Crystal	Symmetry	Theory	Remark	Magnetization M [Bohr magnetons per atom]
La25Ti	P63/m	r²SCAN	-	0.00
triclinic GdSnMoI7O24	P1	r²SCAN+rVV10	the magnetic order is undecided	0.21
trigonal Hf7Rh2B11	P-3m1	r²SCAN	-	0.00
orthorhombic magnesium chromate (MgCrO4)	Pnma	r²SCAN	-	0.00
orthorhombic Ho3Rh2Si3	Cmcm	r²SCAN	4f moments left out	0.00
orthorhombic Ac3AgS2	Cmcm	r²SCAN+rVV10	-	0.07
Cs2Cu3Au3S4	Cm	r²SCAN+rVV10	-	0.00
hexagonal SrAl2Ge2	P63/mmc	r²SCAN	-	0.00
orthorhombic Ir5Be3Si2	P212121	r²SCAN	-	0.00
tetragonal PbSn2O6	P42/mnm	r²SCAN	-	0.00
Na2Ti4O9	P21/m	r²SCAN	-	0.00
monoclinic Co3GeSi2	P21	r²SCAN	-	0.00
Zn23Be8SnTe32	P-42m	HSEsol	-	0.00
tetragonal VGeSi	P4/nmm	r²SCAN	-	0.00
orthorhombic Zr5ZnSn3	Cmcm	r²SCAN	-	0.00
N-phase sodium niobate	-	GGA-PBEsol	-	0.00